Calculated properties

| compound | symmetry | functional | result |
|---|---|---|---|
| Pt3Sb2 | P-3m1 | r2SCAN | real relative permittivity (n² − k²) at 633 nm -7.8; imaginary part of the dielectric function at 633 nm 16 |
| TlPaSiO5 | C2/c | r2SCAN | VB1–VB2 splitting 0.59 eV |
| Y3Co4B4N3 | I4/mmm | r2SCAN | closest B–N contact distance 1.50 angstrom; closest Co–B contact distance 2.03 angstrom; closest Y–N contact distance 2.36 angstrom |
| Fr3CmSb2O6 | P-3m1 | r2SCAN | absolute local spin moment on curium including SOC 6.26 Bohr magnetons |
| Mg2NiPdAs2 | Ibam | r2SCAN | CIELAB lightness L* 61; CIELAB a* -5; CIELAB b* -10; CIELAB chroma C* 11 |
| Cu6TiNbS8 | P-4m2 | r2SCAN | occupied S 3p band center relative to the Fermi level -3.22 eV |
| Pd3RhTe6 | R3 | r2SCAN | ωp 3.50 eV; RMS Fermi velocity 4.55 ×10⁵ m/s; ρλ 19.6 ×10⁻¹⁶ Ω m²; smallest intraband plasma frequency 3.43 eV; ħω_p (max) 3.64 eV; product of resistivity and electron mean free path along the most favourable axis 18.4 ×10⁻¹⁶ Ω m² |
| Berthollet's salt | Pnma | r2SCAN shifted to the HSE06 gap | direct absorption edge (α = 1 μm⁻¹) 7.34 eV; calculated optical absorption onset relative to Eg 0.01 eV; direct absorption edge (α = 10 μm⁻¹) 7.37 eV; optical absorption coefficient for vertical transitions at a wavelength of 589 nm 0.00 per μm; photovoltaic efficiency limit of a 0.5 μm film from direct optical transitions 0.0 % |